crystal; space group; case; functional; remark; total-energy difference E − E(ordered C2/c) [meV per atom]
SbTeSe4; C2/m; C2/m order; LDA; doubtful: it includes the strain energy of another functional's geometry; -0.496
Pb3S2Te; C2/m; C2/m order; GGA-PBEsol; -; -9.476
Al2TaC2; C2/m; C2/m order; HSE06; doubtful: it includes the strain energy of another functional's geometry; 4.997
Pb3SSe2; C2/m; Immm order; WC; doubtful: it includes the strain energy of another functional's geometry; 0.104
ordered Cs0.5Rb0.5O; C222_1; C2 order with 75% unlike pairs; TPSS; doubtful: it includes the strain energy of another functional's geometry; 0.385